layered hexagonal phase of GaN containing strontium at 8.33% and zirconium at 8.33% of the cation sites, constrained to stay flat, stress-free, one quasi-random Ga40Sr4Zr4N48 cell by r²SCAN+rVV10 (remark: not checked against measurements) → total energy difference with respect to the wurtzite phase 383.0 meV per formula unit
layered hexagonal phase of AlN containing calcium at 16.7% and zirconium at 16.7% of the cation sites, constrained to stay flat, stress-free, one quasi-random Al32Ca8Zr8N48 cell by r²SCAN+rVV10 (remark: not checked against measurements) → total energy difference with respect to the wurtzite phase 162.5 meV per formula unit